formula & symmetry & functional & result \\
\hline
CdSnAs2 & R-3m & rSCAN & average DOS within approximately ±0.2 eV of the Fermi level 0.517 states/eV per atom; average Fermi velocity 7.762 10⁵ m/s \\
monoclinic Hf$_{3}$NbN$_{4}$ & C2/m, #12 & rVV10 & computed E$_{g}$ 0.0 eV \\